DFT results

We ran GGA-PBEsol on cubic ordered Ta<sub>0.75</sub>Nb<sub>0.25</sub>Rh<sub>3</sub> in Im-3m, No. 229 and found that its formation energy is -0.60 eV per atom.
We ran HSE on a sheet of ZrP2O6F2 and found that its unit-cell parameter a is 5.448 angstrom and its thickness between the outermost atoms is 6.265 angstrom.
When Si substituting for P (8-fold site) in Sr3Cd2P4 in C2/m (1 in 16) is calculated with r²SCAN, the substitution energy is 1.46 eV.
When Pt substituting for Ag in Ca2AgO6I in R3 (1 in 4) is calculated with GGA-PBEsol, the net spin magnetic moment per cell is 1 Bohr magnetons and the largest atomic spin magnetic moment is 0.577 Bohr magnetons.
When tetragonal Sn<sub>2</sub>RhNiLa in P4/nmm, No. 129 is calculated with HSE (remark: doubtful: it includes the strain energy of another functional's geometry), the formation energy is -0.81 eV per atom.
When neutral Va<sub>Se</sub> (site 1 of 5) in trigonal Ga<sub>5</sub>In<sub>3</sub>Se<sub>5</sub>S<sub>3</sub> in P3m1, No. 156 (64-atom supercell) is calculated with HSE06+D3(BJ), the calculated largest gap near E<sub>F</sub> is 0.530 eV and the calculated highest occupied to lowest unoccupied eigenvalue gap is 0.530 eV.
When neutral Va<sub>Al</sub> (next to 10 Al and 1 Co) in orthorhombic Al<sub>12</sub>CoMn in Amm2, No. 38 (28-atom host supercell, chemical potentials taken from the elemental phases) is calculated with SevenNet-l3i5 (machine-learned potential), the formation energy is 0.40 eV.
When the (100) facet of monoclinic Al<sub>6</sub>NiCo<sub>5</sub> in P2/m, No. 10 (18.0 Å thick film) is calculated with r²SCAN, the work function Φ is 4.91 eV.
When Ni<sub>Pt</sub> (11-fold site) in tetragonal AlPt<sub>5</sub>Hf in P4/mmm, No. 123 (sublattice concentration 1/20) is calculated with r²SCAN, the D(E) averaged from about 0.4 eV below to about 0.4 eV above E<sub>F</sub> is 0.353 states/eV per atom.
When neutral Va<sub>N</sub> in orthorhombic RbC<sub>2</sub>N<sub>2</sub>I<sub>3</sub> in Pmmn, No. 59 (32-atom supercell) is calculated with PBE0 (remark: doubtful: differences from other cells or methods may come from unequal k-meshes, smearings or other settings), the largest atomic spin magnetic moment is 0.621 Bohr magnetons.
When the (010) facet of triclinic Sn<sub>2</sub>VBaF<sub>8</sub> in P-1, No. 2 (5.5 Å thick film) is calculated with GGA-PBEsol, the electron affinity is 2.57 eV.
When neutral Va<sub>Ru</sub> (next to 7 Ti and 1 W) in rhombohedral Ru<sub>4</sub>WTi<sub>3</sub> in R-3m, No. 166 (32-atom host supercell, chemical potentials taken from the elemental phases) is calculated with PET-MAD-S 1.6 (machine-learned potential), the formation energy is 2.20 eV.
When orthorhombic Au<sub>2</sub>RhNb<sub>2</sub> in Immm, No. 71 is calculated with SevenNet-l3i5 (machine-learned potential), the volume per atom is 17.3 A^3/atom.
When a (001)-oriented slab of NbTi<sub>2</sub> (approximately 13 Å thick) is calculated with GGA-PBEsol, the unit-cell parameter a is 3.393 angstrom, the average nearest-neighbor distance is 2.772 angstrom and the thickness between the outermost atoms is 11.52 angstrom.
When W<sub>Nb</sub> in monoclinic NbAsTe in C2/m, No. 12 (sublattice concentration 1/10) is calculated with SCAN+rVV10, the D(E) averaged from about 0.4 eV below to about 0.4 eV above E<sub>F</sub> is 0.598 states/eV per atom.
When cubic InPt<sub>4</sub>La in F-43m, No. 216 is calculated with r2SCAN+rVV10, the calculated E<sub>gap</sub> is 0.00 eV.